We ran transition-state theory on rev-vdW-DF2//r²SCAN+rVV10 on the reaction C2H3O2* + H2 → AcOH + H* at a full inhibitor layer of acetic acid (bound by AcOH + OH* → C2H3O2* + H2O; 3.9 per nm²) on amorphous Ta2O5 with 4.7 OH per 100 Å² of surface (1.27 nm² slab cell, gas phase at 10 Pa) (remark: r2SCAN+rVV10 missed its lab check on layers' densities and losses; one patch of a glass that a learned potential made; the loss may only thin the layer; the reference surface relaxed to a lower form; the slab has a lower form) and found that its log10(r_net / s⁻¹) per site at 150 °C, competing reactions neglected is -15.7, its log10(r_net / s⁻¹) per site at 250 °C, competing reactions neglected is -11.3, its log10(r_net / s⁻¹) per site at 350 °C, competing reactions neglected is -8.4 and its log10(r_net / s⁻¹) per site at 450 °C, competing reactions neglected is -6.3.
When the reaction [C2H3O2]* + Ru(PhEt)(Et-chd) → [C2H3O2]Ru(PhEt)* + Et-chd (Ru(PhEt)(Et-chd) = (1-ethyl-1,4-cyclohexadiene)(ethylbenzene)ruthenium) at a full inhibitor layer of acetic acid (bound by AcOH + OH* → C2H3O2* + H2O; 0.7 per nm²) on methylated amorphous SiO2 (a model of SiOCH), with 2.8 Si-CH3 and 1.4 OH per nm² (1.45 nm² cell, gas at 10 Pa) is calculated with transition-state theory on r²SCAN+rVV10 (remark: not checked against measurements; crowded by its periodic images; no saddle was found; one patch of a glass that a learned potential made; the products lie above the transition state; the slab may have a lower form; with estimated vibrations), the log10(r_net / s⁻¹) per site at 150 °C, competing reactions neglected is -31.0, the log10(r_net / s⁻¹) per site at 250 °C, competing reactions neglected is -25.0 and the log10(r_net / s⁻¹) per site at 350 °C, competing reactions neglected is -21.0.
We ran transition-state theory on r²SCAN+rVV10 on the reaction CoCp2 → C10H9Co* + H* (by C-H scission; CoCp2 = bis(cyclopentadienyl)cobalt) at a full inhibitor layer of aniline (bound by aniline → C6H6N* + ½ H2; 5.4 per nm²) on bare Cu(111) slab (1.48 nm² slab cell, gas phase at 10 Pa) (remark: not checked against measurements; a structure isn't fully relaxed; a surface atom is drawn up, over an unknown barrier; from a constrained structure, not a true saddle; the final products' energy is unknown; with estimated vibrations) and found that its log10(r_net / s⁻¹) per site at 150 °C, competing reactions neglected is -30.2, its log10(r_net / s⁻¹) per site at 250 °C, competing reactions neglected is -24.6 and its log10(r_net / s⁻¹) per site at 350 °C, competing reactions neglected is -20.9.
We ran transition-state theory on optB88-vdW//r²SCAN+rVV10 on the reaction Mo(PhEt)2 → C16H19Mo* + H* (by C-H scission; Mo(PhEt)2 = bis(ethylbenzene)molybdenum) at a full inhibitor layer of (dimethylamino)trimethylsilane (bound by SiMe3(NMe2) → SiC5H14N* + ½ H2; 2.0 per nm²) on bare W(110) (1.48 nm² cell, gas at 10 Pa) (remark: not checked against measurements; a structure isn't fully relaxed; an unconfirmed saddle; assumes that the H is carried off; other bonds change too; the inhibitors move aside, over an unknown barrier; with estimated vibrations) and found that its log10(r_net / s⁻¹) per site at 150 °C, competing reactions neglected is -13.2, its log10(r_net / s⁻¹) per site at 250 °C, competing reactions neglected is -11.3 and its log10(r_net / s⁻¹) per site at 350 °C, competing reactions neglected is -9.9.
We ran transition-state theory on optB88-vdW//r²SCAN+rVV10 on the reaction [C6H6N]* + Mo(NtBu)2(NMe2)2 → NMe2* + [C6H6N]Mo(NtBu)2(NMe2) (Mo(NtBu)2(NMe2)2 = bis(tert-butylimido)bis(dimethylamido)molybdenum) at a full inhibitor layer of aniline (bound by aniline → C6H6N* + ½ H2; 4.5 per nm²) on bare TiN(100) (1.78 nm² cell, gas at 10 Pa) (remark: not checked against measurements; from a constrained structure, not a true saddle; its electronic state is in doubt; the final products' energy is unknown; with estimated vibrations) and found that its log10(r_net / s⁻¹) per site at 150 °C, competing reactions neglected is -68.7, its log10(r_net / s⁻¹) per site at 250 °C, competing reactions neglected is -57.0 and its log10(r_net / s⁻¹) per site at 350 °C, competing reactions neglected is -49.0.
We ran transition-state theory on r²SCAN+rVV10 on the reaction O-H* + MoCl5 → O-MoCl4* + HCl at a full inhibitor layer of (dimethylamino)trimethylsilane (bound by SiMe3(NMe2) + H* → SiC3H9* + C2H7N; 3.4 per nm²), less one molecule per cell, on amorphous TiO2 with 4.1 OH per nm² (1.46 nm² cell, gas at 10 Pa) (remark: not checked against measurements; one patch of a glass that a learned potential made; with estimated vibrations) and found that its log10(r_net / s⁻¹) per site at 250 °C, competing reactions neglected is -0.6, its log10(r_net / s⁻¹) per site at 400 °C, competing reactions neglected is -0.9 and its log10(r_net / s⁻¹) per site at 550 °C, competing reactions neglected is -1.0.
When the reaction [C2H3O2]* + Mo(C6H6)2 → [C2H3O2]Mo(C6H6)* + C6H6 at a full inhibitor layer of acetic acid (bound by AcOH + OH* → C2H3O2* + H2O; 5.4 per nm²) on amorphous Al2O3 with 7.2 OH per 100 Å² of surface (1.11 nm² slab cell, gas phase at 10 Pa) is calculated with transition-state theory on optB88-vdW//r²SCAN+rVV10 (remark: not checked against measurements; a structure isn't fully relaxed; from a constrained structure, not a true saddle; one patch of a glass that a learned potential made; the reference layer relaxed to a lower form; the slab has a lower form; with estimated vibrations), the log10(r_net / s⁻¹) per site at 150 °C, competing reactions neglected is -9.6, the log10(r_net / s⁻¹) per site at 250 °C, competing reactions neglected is -7.2 and the log10(r_net / s⁻¹) per site at 350 °C, competing reactions neglected is -5.8.
When the reaction Ru(tmm)(CO)3 → Ru(tmm)(CO)2* + CO* (Ru(tmm)(CO)3 = tricarbonyl(trimethylenemethane)ruthenium) at a full inhibitor layer of butylphosphonic acid (bound by BuPO3H2 → PC4H10O3* + H*; 3.8 per nm²), less one molecule per cell, on bare C54-TiSi2(001) (1.57 nm² cell, gas at 10 Pa) is calculated with transition-state theory on optB88-vdW//r²SCAN+rVV10 (remark: not checked against measurements; a surface atom is drawn up, over an unknown barrier; from a constrained structure, not a true saddle; the product can fall back, so it assumes a further step that takes 1 s; the slab has a lower form; with estimated vibrations), the log10(r_net / s⁻¹) per site at 150 °C, competing reactions neglected is -14.1, the log10(r_net / s⁻¹) per site at 250 °C, competing reactions neglected is -14.3 and the log10(r_net / s⁻¹) per site at 350 °C, competing reactions neglected is -14.4.
We ran transition-state theory on optB88-vdW//r²SCAN+rVV10 on the reaction CHO2* → H* + CO2 at a full inhibitor layer of HCOOH (bound by HCOOH → CHO2* + ½ H2; 7.2 per nm²) on bare Mo(110) (1.54 nm² cell) (remark: r2SCAN+rVV10 missed its lab check on layers' densities and losses; a higher saddle may lie on the way) and found that its log10(r_net / s⁻¹) per site at 150 °C, competing reactions neglected is -4.2, its log10(r_net / s⁻¹) per site at 250 °C, competing reactions neglected is -0.4, its log10(r_net / s⁻¹) per site at 350 °C, competing reactions neglected is 2.0 and its log10(r_net / s⁻¹) per site at 450 °C, competing reactions neglected is 3.7.
We ran transition-state theory on optB88-vdW//r²SCAN+rVV10 on the reaction MoCl5 → MoCl4* + Cl* at a full inhibitor layer of bis(dimethylamino)dimethylsilane (bound by SiMe2(NMe2)2 + H* → SiC4H12N* + C2H7N; 2.3 per nm²) on hydroxylated monoclinic ZrO2(-111), with 4.5 bridging OH per nm² (1.33 nm² cell, gas at 10 Pa) (remark: not checked against measurements; from a constrained structure, not a true saddle; the final products' energy is unknown; the reference layer relaxed to a lower form; with estimated vibrations) and found that its log10(r_net / s⁻¹) per site at 250 °C, competing reactions neglected is -33.8, its log10(r_net / s⁻¹) per site at 400 °C, competing reactions neglected is -26.4 and its log10(r_net / s⁻¹) per site at 550 °C, competing reactions neglected is -21.6.
We ran transition-state theory on ωB97M-V//r²SCAN+rVV10 on the reaction FC6H4NH2 → C6H5FN* + H* (by N-H scission, opening one of the surface's Si-N bonds) on amorphous Si3N4 with 4.3 NH2 and 4.3 NH per nm² (1.16 nm² cell, gas at 10 Pa) (remark: r2SCAN+rVV10 missed its lab check on sticking probabilities; a lower path may exist; its edge-sharing tetrahedra may be unusually reactive; one patch of a glass that a learned potential made; the adsorbed and transition states count from slightly different forms of the surface; the product can fall back, so it assumes a further step that takes 1 s; the slab has a lower form) and found that its log10(r_net / s⁻¹) per site at 150 °C, competing reactions neglected is -10.2, its log10(r_net / s⁻¹) per site at 250 °C, competing reactions neglected is -8.6, its log10(r_net / s⁻¹) per site at 350 °C, competing reactions neglected is -8.6 and its log10(r_net / s⁻¹) per site at 450 °C, competing reactions neglected is -9.3.
When the reaction O-H* + Ru(EtCp)2 → O-Ru(EtCp)* + EtCpH (Ru(EtCp)2 = bis(ethylcyclopentadienyl)ruthenium) at a full inhibitor layer of butanethiol (bound by BuSH + OH* → C4H9S* + H2O; 3.3 per nm²), less one molecule per cell, on amorphous HfO2 with 6.7 OH per 100 Å² of surface (1.19 nm² slab cell, gas phase at 10 Pa) is calculated with transition-state theory on HSE06-D3(BJ)//r²SCAN+rVV10 (remark: not checked against measurements; a lower path may exist; one patch of a glass that a learned potential made; the product can fall back, so it assumes a further step that takes 1 s; with estimated vibrations), the log10(r_net / s⁻¹) per site at 150 °C, competing reactions neglected is -19.9, the log10(r_net / s⁻¹) per site at 250 °C, competing reactions neglected is -15.5 and the log10(r_net / s⁻¹) per site at 350 °C, competing reactions neglected is -12.9.
We ran transition-state theory on optB88-vdW//r²SCAN+rVV10 on the reaction Hf(NMe2)4 → Hf(NMe2)3* + NMe2* (Hf(NMe2)4 = tetrakis(dimethylamido)hafnium) at a full inhibitor layer of acetic acid (bound by AcOH → C2H3O2* + ½ H2; 7.6 per nm²) on bare Ru(0001) slab (1.57 nm² slab cell, gas phase at 10 Pa) (remark: not checked against measurements; from a constrained structure, not a true saddle; the final products' energy is unknown; the inhibitors move aside, over an unknown barrier; with estimated vibrations) and found that its log10(r_net / s⁻¹) per site at 150 °C, competing reactions neglected is -61.9, its log10(r_net / s⁻¹) per site at 250 °C, competing reactions neglected is -51.4 and its log10(r_net / s⁻¹) per site at 350 °C, competing reactions neglected is -44.2.
When the reaction Mo(cht)(CO)3 → Mo(cht)(CO)2* + CO (Mo(cht)(CO)3 = tricarbonyl(cycloheptatriene)molybdenum) on Cu2O(100) with 5.6 bridging OH per nm² (a model of copper's native oxide) (1.43 nm² cell, gas at 10 Pa) is calculated with transition-state theory on r²SCAN+rVV10 (remark: this method missed its lab check on sticking probabilities), the log10(r_net / s⁻¹) per site at 150 °C, competing reactions neglected is -6.6, the log10(r_net / s⁻¹) per site at 250 °C, competing reactions neglected is -5.7, the log10(r_net / s⁻¹) per site at 350 °C, competing reactions neglected is -5.1 and the log10(r_net / s⁻¹) per site at 450 °C, competing reactions neglected is -4.6.
When the reaction [C6H5N]H* + Hf(NMe2)4 → [C6H5N]Hf(NMe2)3* + HNMe2 (Hf(NMe2)4 = tetrakis(dimethylamido)hafnium) at a full inhibitor layer of aniline (bound by aniline + OH* → C6H6N* + H2O; 4.3 per nm²) on amorphous InGaZnO4 with 6.9 OH per 100 Å² of surface (1.16 nm² slab cell, gas phase at 10 Pa) is calculated with transition-state theory on rev-vdW-DF2//r²SCAN+rVV10 (remark: not checked against measurements; a higher saddle may lie on the way; from a constrained structure, not a true saddle; one patch of a glass that a learned potential made; the slab has a lower form; with estimated vibrations), the log10(r_net / s⁻¹) per site at 150 °C, competing reactions neglected is -36.0, the log10(r_net / s⁻¹) per site at 250 °C, competing reactions neglected is -30.2 and the log10(r_net / s⁻¹) per site at 350 °C, competing reactions neglected is -26.3.